BEEF-vdW predicts that TiNb2Mo3 (Cmmm) (+1.5% biaxial strain in the (010) plane) has a density of states within about 0.2 eV of the Fermi energy of 1.075 states/eV per atom, a strain energy of 4.039 meV/atom and a direction-averaged in-plane stress σ_ip (positive for tension) of 2.992 GPa.